With DFT (PBEsol), we obtain for the band of the bend of OH bonded to Hf and Si (the lower in wavenumber of 2 such; one mode per cell) at the reacting site before the step (O)2HfCl2* + H2O → (O)2HfCl(OH)* + HCl (earlier: HfCl4 binds at O-H and loses Cl as HCl, then the grafted group loses Cl as HCl to another O-H) on OH-terminated amorphous SiO$_{2}$ (4.1 OH nm⁻²) (simulation cell of 1.5 nm²) (remark: such values missed their lab check in r2SCAN+rVV10; one small patch, and a learned potential made the glass; less sure, as it couples to atoms that were held) a harmonic wavenumber of 527 cm-1.